Calculated properties

## MgAl2P2 (space group P63/mmc)
PBEsol+D3 results
formation energy: -0.48 eV atom⁻¹

## Sr₂NiPd (space group P6₃/mmc)
DFT-r2SCAN results
density ρ: 4.527 g/cc
average nearest-neighbor distance: 2.811 Å
lattice parameter along the a axis: 4.258 Å
⟨dNN⟩ (Pd site, 3-fold coordination): 2.458 Å